[RPBE at r2SCAN's lattice] C (Fd-3m), point defect N_{i}, q = -1, C2v: minimum N-C bond distance at the defect site = 1.280 Å
[r2SCAN+rVV10] amorphous Ta2O5 with 4.7 OH per nm², N atom (bonded to 2 C, and to Ta of the surface) of intact adsorbed pyridine, coverage 0.79 per nm² (remark: one small patch, and a learned potential made the glass; the surface is metastable, as it has a lower form): r(N-C) = 1.34 Å, bond length between adsorbate N and surface Ta = 2.33 Å, height above the topmost non-hydrogen atom of the adsorbate-free surface = -1.8 Å